Computed values

HSE06 predicts that Ir3Rh3Pt2Al8 (No. 12) (remark: doubtful: it includes the strain energy of another functional's geometry) has a total energy with respect to the Fmm2 configuration with 57% unlike-atom pairs of -4.998 meV atom⁻¹.